Computed values

an extra Co atom in amorphous HfAl2O5 (charge -1, mean over cells' lowest sites) was studied in r2SCAN (remark: a learned potential made the glass), where its Bader charge of Co equals -0.07 e and its net spin moment equals 2 μB. Cobalt on the molybdenum site in cubic trimolybdenum silicide (#223) was studied in r2SCAN, where its Bader charge of Co equals -0.04 e, its magnetic moment of Co equals 1.56 μB, its relaxation volume equals -3.4 Å³, its shortest Co-Mo distance equals 2.42 Å and its shortest Co-Si distance equals 2.68 Å. Within r2SCAN, Co on Ru's site in RuSi (Pm-3m) (remark: a structure wasn't relaxed in its final electronic state) is found to have a Bader charge of Co of -0.19 e, a magnetic moment of Co of 1.16 μB, a relaxation volume of -2.6 Å³, a shortest Co-Si distance of 2.48 Å and a shortest Co-Ru distance of 2.90 Å. Within r2SCAN on r2SCAN+rVV10 geometries, a Co atom (in C6H5CoO; bonded to 6 C, and to 3 Cu of the surface) of the adsorbed product of the step CoCp(CO)2 → Co(C5H5)(CO)* + CO* on bare Cu(111) (coverage 1.14 per nm²) (remark: not fully relaxed in its magnetic state; the product may have lower forms) is found to have a Bader charge of Co (ground state) of 0.42 e, a Bader charge of Co (with the core hole, counting its charge) of 0.31 e and an adsorbate's gain of Bader electrons with the core hole (which overstates the charge transfer) of 1.00. Within r2SCAN, amorphous TiSi2O6 with one added Co atom (q = 0 e, averaged over the simulation cells) (remark: a learned potential made the glass; charge or spin leaves the guest in some cells) is found to have a Bader charge of Co (at the transition state of migration) of 0.84 e, a net spin moment (at the transition state of migration) of 1 μB, a distance from Co to its nearest atom (at the transition state of migration) of 1.91 Å and a strain energy of the glass (at the transition state of migration) of 1.20 eV. Within r2SCAN, an extra Co atom in amorphous As2Se3 (charge 0, mean over cells) (remark: a learned potential made the glass; the guest binds to a flaw of the glass in some cells) is found to have a Bader charge of Co (at the start of migration) of 0.60 e, a net spin moment (at the start of migration) of 2 μB, a distance from Co to its nearest atom (at the start of migration) of 2.32 Å and a strain energy of the glass (at the start of migration) of 1.54 eV.